Compound, Space group, Case, Functional, Average nearest-neighbor distance [Å], Vertical distance between the film's topmost and bottommost nuclei [Å], min. internuclear distance [Å]
hexagonal NaNbS2, No. 194, "(10-10) face, film thickness 11.8 Å", GGA-PBE, 2.550, 10.85, 2.449
NaNbO3, R3c, "(11-20) surface, 11.0 Å film", GGA-PBEsol, 1.973, 10.26, 1.784